Calculated properties

Compound & Symmetry & Case & Functional & Remark & Energy of formation [eV] \\
\hline
ScHf2Ir9 & P4/mmm & neutral Hf vacancy, 24-atom cell, from the pure elements & GGA-PBEsol & - & 6.2 \\
Sc3InAl4N8 & Cm & In_Sc⁰ defect (site 3 of 3), 32-site supercell, all Δμ = 0 relative to the elemental phases & GGA-PBEsol & - & 4.9 \\
In3Ga4As7 & R3 & V_In⁰ defect, 28-site supercell, all Δμ = 0 relative to the elemental phases & optB88-vdW & doubtful: it includes the strain energy of another functional's geometry & 2.5 \\
CsMnVCl6 & P312 & Cs_i⁰ defect, 27-site supercell, all Δμ = 0 relative to the elemental phases & GGA-PBEsol & - & -2.0 \\
Ga7AlAs7Sb & R3m & Ga_As⁰ defect (site 5 of 7), 48-site supercell, all Δμ = 0 relative to the elemental phases & r²SCAN & - & 2.2 \\
Pb2CdSe2Te & Immm & Te_Se⁰ defect, 30-site supercell, all Δμ = 0 relative to the elemental phases & r2SCAN+rVV10 & - & 0.4 \\
Ca2NiTe4O10Cl2 & P-1 & Cl_i⁰ defect, 38-site supercell, all Δμ = 0 relative to the elemental phases & r²SCAN & doubtful: it includes the strain energy of another functional's geometry & 1.7 \\
In2Ga6P7As & Cm & Ga_P⁰ defect (site 2 of 5), 32-site supercell, all Δμ = 0 relative to the elemental phases & r2SCAN+D3(BJ) & doubtful & 2.2 \\
YRuIn5 & P4/mmm & Y_i⁰ defect, 28-site supercell, all Δμ = 0 relative to the elemental phases & vdW-DF-C09 & doubtful: it includes the strain energy of another functional's geometry & -0.6 \\
Pd3Cu3Sn2 & Pmm2 & V_Pd⁰ defect (site 2 of 2), 32-site supercell, all Δμ = 0 relative to the elemental phases & HSE & doubtful: it includes the strain energy of another functional's geometry & 1.3 \\
V3Ru & Fm-3m & Vac_Ru⁰ defect, in the ruthenium-rich limit, using a cell of 32 atoms & r2SCAN+SOC & - & 4.8 \\
ordered In0.375Al0.625P & R3m & Al_i⁰ defect, 48-site supercell, all Δμ = 0 relative to the elemental phases & TM & doubtful: it includes the strain energy of another functional's geometry & 2.9 \\